r2SCAN+rVV10 gives the etch step (*O)SiF3 + H2O(g) → *OH + SiF3(OH)(g) (H2O breaking the last Si-O back bond; once the site has reacted with 2 HF) on α-SiO$_{2}$ (cristobalite) (101) functionalized with 4.9 NH$_{2}$ groups per nm² (1.63 nm² supercell) (remark: the surface is metastable, as it has a lower form) a newly formed O–H bond distance in the product state of 0.97 Å.